| Compound | Space group | Method | Remark | Electron effective mass [m_e] |
|---|---|---|---|---|
| Cd5Se2Te4Zn | P3m1 | r²SCAN+SOC | - | 0.09 |
| MgPb3S2Se2 | R3m | HSEsol | - | 0.24 |
| Cs2I4Pb | C2/m | r²SCAN+SOC | - | 0.59 |
| In2Ga5P3As4 | R3m | DFT-LDA | doubtful: the gap is so narrow that the bands may be inverted | 0.02 |
| ordered Zn2PI0.5Br0.5 | I-4 | DFT (PBEsol) | - | 0.16 |
| Cs2SrMnI2Br4 | I4/mmm | DFT (r2SCAN) | doubtful | 1.68 |
| Cl5In3Na2 | C2/m | r²SCAN+SOC | doubtful | 0.39 |
| Cu2Al2STe3 | C2 | DFT (r2SCAN) | - | 0.22 |
| CuHg2S4Sb | I-42m | DFT (r2SCAN) | - | 0.46 |
| Au3RbS2 | P-3m1 | DFT (r2SCAN) | doubtful: two programs disagree under PBEsol | 0.37 |
| Be2CdPbSe4 | I-4 | r²SCAN+rVV10+SOC | doubtful | 0.60 |
| Hf3S5Te | P31m | DFT-LDA | - | 0.45 |
| KSbF6 (potassium antimony hexafluoride) | R-3 | DFT (r2SCAN) | - | 0.83 |
| Ba2S2Se | Cmc21 | DFT (PBEsol) | - | 0.50 |
| AsF2O2Y | P-4m2 | DFT (PBEsol) | - | 0.65 |
| Cd3Hg2MgSe2Te4 | P1 | r²SCAN+D3(BJ) | - | 0.08 |
| LiNOZr | P-6m2 | DFT (r2SCAN) | - | 0.51 |
| Br6IrK2Li | P-3m1 | DFT (PBEsol) | - | 0.88 |
| BrCaS2Sb | C2/m | r²SCAN+D3(BJ) | - | 0.41 |
| Rb2TeO4 (rubidium tellurate) | I4/mmm | TASK | doubtful | 0.91 |
| Ag2Cl6NaSc | R3 | DFT (PBEsol) | doubtful | 2.55 |
| Ge3S5Se | Cm | r²SCAN+D3(BJ) | doubtful | 0.35 |
| Ca2BiInS5 | Cmc21 | DFT (r2SCAN) | - | 0.31 |
| Al2CaCd2Se6 | P1 | MS1 | - | 0.26 |